With r2SCAN+rVV10, we obtain for the 6-cation-layer rutile (P42/mnm) TiO2(101) slab in vacuum (2×1 cell, with 2 × (O replaced by 2 F) on each face per 50 Å² cell) (remark: not checked against measurements; these methods wrongly put other TiO2 phases below rutile) an energy relative to the bulk rutile (P42/mnm) phase and free HF and H2O at 0 K of 24.9 meV per cation.